| Formula | Symmetry | Functional | Absorption of a small sphere in water (400 to 700 nm) [μm²/μm³] | Absorption of a small sphere in water (700 to 1350 nm) [μm²/μm³] |
|---|---|---|---|---|
| FePt6Rh | P4/mmm | DFT (r2SCAN) | 10 | 2.9 |
| AgMg2Zn | Pmmm | DFT (r2SCAN) | 7.0 | 2.1 |
| AsSb | C2/m | r²SCAN+rVV10 | 7.1 | 1.9 |
| AlIn5 | I4/mcm | DFT (r2SCAN) | 4.4 | 1.2 |
| Cu3La | Pmmn | DFT (r2SCAN) | 21 | 4.0 |
| Ca3Ge3Pt | C2/m | DFT (r2SCAN) | 13 | 8.7 |
| Ag5GeMg6 | P2/m | DFT (r2SCAN) | 11 | 2.8 |
| Sr2CoGaN | P4/mmm | DFT (r2SCAN) | 24 | 10 |
| GeOsSc | P-62m | DFT (r2SCAN) | 9.2 | 2.3 |
| FeIrNiTi | Pmmm | DFT (r2SCAN) | 7.7 | 2.8 |
| As5La4Zr | I4 | r²SCAN+rVV10 | 12 | 3.5 |
| AgAl4Ba3 | Pmmn | DFT (r2SCAN) | 19 | 5.5 |